{"formula": "Bi3InSb2Te9", "case": "neutral Te-site vacancy (site 7 of 9) in a sheet, supercell of 30 atoms", "xc": "r2SCAN+rVV10", "ionization energy [eV]": 4.97}